DFT results

rhombohedral PbInBr$_{3}$ (space group No. 148) / r²SCAN / volume 39.0 Å^3/atom
tetragonal Ta$_{4}$NiGa (space group No. 124) / r²SCAN, from the Fermi surface / mean plasma energy ħω_p 2.46 eV
tetragonal BaRuP (space group No. 129) / optB86b-vdW / magnetization M 0.00 μB/atom
trigonal MgZnGe$_{2}$Te$_{4}$ (space group No. 156) / HSE / calculated band gap E$_{g}$ 1.64 eV
rhombohedral LiYS$_{2}$ (space group No. 166) / r²SCAN / static relative permittivity 18.4
trigonal LuScTeO$_{6}$ (space group No. 149) / r²SCAN+rVV10 / E$_{f}$ -2.74 eV atom⁻¹
tetragonal CaRuSi (space group No. 129) / isotropic Eliashberg theory in PBEsol / T$_{c}$ (isotropic Migdal–Eliashberg) 0.0 K
tetragonal Ta$_{4}$NiC (space group No. 124) / DFT-LDA / volume 13.6 Å^3/atom
monoclinic AgAlP$_{2}$S$_{6}$ (space group No. 5) / r²SCAN, averaged at 300 K / mean hole effective mass m$_{h}$* 0.91 m₀
orthorhombic Ac$_{2}$CdO$_{4}$ (space group No. 64) / r²SCAN / magnetization M 0.00 μB/atom
monoclinic Ba(SeCN)$_{2}$ (space group No. 15) / r²SCAN+rVV10 / lowest Γ-point optical vibrational wavenumber -16 cm⁻¹ / top of the phonon spectrum at Γ with the LO–TO correction applied 2117 cm⁻¹
Nd2Ni3As4 (space group P-4m2) / a learned potential, Reuss's bound at 300 K, on a structure that the potential relaxed and DFT didn't / K$_{R}$ (300 K, MLIP) 111.2 GPa
trigonal Mg$_{3}$Ga$_{4}$Se$_{4}$S$_{5}$ (space group No. 164) / r²SCAN+rVV10 (remark: or more) / highest hole effective mass in any crystal direction 50 m₀
hexagonal YZn$_{5}$ (space group No. 191) / anisotropic Eliashberg theory in PBEsol / anisotropic Eliashberg T$_{c}$ 0.4 K
NaMgPt2 (space group P4/mmm) / GGA-PBEsol / bulk resistivity at room temperature 3.9 micro-ohm cm
monoclinic AcBO$_{3}$ (space group No. 11) / HSE / calculated smallest valence-to-conduction band separation at the same k-point 6.40 eV
monoclinic WMoO$_{6}$ (space group No. 4) / r²SCAN+rVV10 / E$_{f}$ -2.21 eV atom⁻¹
Zn(NH3)I (space group C2/m) / HSE06+D3 / volume 17.6 Å^3/atom
orthorhombic lithium metathiogermanate (space group No. 36) / r²SCAN / E$_{f}$ -1.00 eV atom⁻¹
stibnite (diantimony trisulfide) (space group No. 62) / r²SCAN / static relative permittivity 60.1; vs experimental value: static permittivity = 15 (stibnite, in the basal plane, 298 K, at 1 kHz)
monoclinic lanthanum diarsenide (space group No. 9) / DD-r²SCANH with spin-orbit coupling / calculated band gap E$_{g}$ 1.10 eV
BaAuGe (space group Imm2) / phonons alone in PBEsol, at 300 K / electron MFP at 300 K 10.7 nm
hexagonal Ta$_{2}$GeC (space group No. 194) / r²SCAN, from the Fermi surface / mean plasma energy ħω_p 4.74 eV
triclinic Rb$_{2}$TeI$_{2}$Cl$_{4}$ (space group No. 2) / r²SCAN, of the electrons alone, at long wavelengths / double refraction 0.383 / refr. index 1.968